Calculated properties

| compound | symmetry | case | theory | remark | result |
|---|---|---|---|---|---|
| Y₄HfN₅(1 1 0) surface | I4/m | 10.7-Å-thick slab | PBEsol | - | work function 1.55 eV |
| Be₂Zn₅S₄Se₃ | R3m | Vac_{Zn}[0] (site 4 of 5), 56-atom supercell, referenced to the pure elements | r2SCAN+D3(BJ) | doubtful: it includes the strain energy of another functional's geometry | defect formation energy 3.46 eV |
| IrSn₂ | Fm3̄m | Sb_{Sn}, substituted fraction x = 1/16 | r2SCAN+D3(BJ)+SOC | - | substitution energy 0.08 eV |
| OsBiSe(0 1 0) surface | P2₁/c | 16.0-Å-thick slab | rev-vdW-DF2 | - | electron affinity 4.46 eV |
| Pt₄Ag(101̄1) surface | R3̄m | 7.2-Å-thick slab | PET-MAD-S 1.6 (machine-learned potential) | - | surface energy 1.80 J/m² |
| NaAlPb2O6 | R3 | - | WC | - | mean electron mass 0.27 electron masses |
| YbMgGe | Pnma | neutral Ge vacancy, 24-atom cell | PBEsol | - | density of states within about 0.4 eV of the Fermi level 4.274 states/eV per atom |
| TaNbWSi₆ | Fmm2 | Ta_{Si}[0] (next to 1 Nb, 5 Si, 1 Ta and 3 W), 27-atom supercell, referenced to the pure elements | HSE06 | doubtful: it includes the strain energy of another functional's geometry | defect formation energy 1.91 eV |
| HfAuCuZn | F-43m | (110) surface, 4.5 Å film | MVS | - | density of states within about 0.2 eV of the Fermi level 0.551 states/eV per atom |
| CaTlTeI | R3m | - | HISS | doubtful | mean electron mass 0.82 electron masses |
| Nb₂W₄C₃N₃ | P3m1 | - | MS1 | doubtful: it includes the strain energy of another functional's geometry | energy of formation -0.26 eV per atom |
| Y₃Rh₂Sn | P4/mmm | - | PET-OMAD-S (machine-learned potential) | - | volume 21.4 Å³ per atom |
| Pb₂CdSnTe₄ | P4mm | Vac_{Cd}[0], 32-atom supercell, referenced to the pure elements | PBEsol | - | defect formation energy 1.17 eV |
| RbMg4Sb3 | P4/mmm | neutral Cu interstitial, 32-atom cell | HSE06 | - | calculated widest gap near the Fermi level 0.547 eV; calculated gap between filled and empty levels 0.000 eV |
| Rb₆BiAsS₈ | P4̄3m | - | WC | doubtful | hole mass (harmonic mean over directions) 2.823 m_e |
| ordered ZnIn₂Se₀.₅S₃.₅ | Pm | - | rev-vdW-DF2 | - | density 4.498 g/cm³; mean distance to the nearest neighbour 2.467 Å; lattice constant a 6.772 Å; lattice constant b 3.911 Å; lattice constant c 12.65 Å; β of the conventional cell 100.3 ° |
| MnSe2O5 | C2/c | - | r2SCAN | - | largest spin moment on one atom 4.387 μB |
| Y₆SbP₂S₃ | P1̄ | Cl_{S} (site 2 of 2), substituted fraction x = 1/9 | r2SCAN | - | density of states within about 0.4 eV of the Fermi level 0.325 states/eV per atom |
| Ba₂CuO₃(1 0 0) surface | Immm | 9.4-Å-thick slab | HSE06 | - | density of states within about 0.2 eV of the Fermi level 0.211 states/eV per atom |
| BaInP | Pnma | - | r2SCAN | - | lattice constant a 7.707 Å; lattice constant b 5.030 Å; lattice constant c 9.413 Å; density 5.154 g/cm³; mean distance to the nearest neighbour 2.807 Å; mean distance from P to its 2 nearest neighbours 2.667 Å |
| Hf4AlC2Te | P-6m2 | neutral Hf-on-Al antisite, 32-atom cell | HSE06 | - | density of states within about 0.4 eV of the Fermi level 0.294 states/eV per atom |
| VB3 | R-3m | (11-20) surface, 4.4 Å film | HSE06 | doubtful: it includes the strain energy of another functional's geometry | surface energy 3.36 J/m² |
| ScGaAlN₃ | P6₃mc | O_{N} (next to 3 Al and 1 Sc), substituted fraction x = 1/18 | SevenNet-0 (machine-learned potential) | - | substitution energy -2.64 eV |
| Ge₃PO₄F₃ | P1 | - | PBEsol | - | calculated widest gap near the Fermi level 4.212 eV; calculated gap between filled and empty levels 4.212 eV |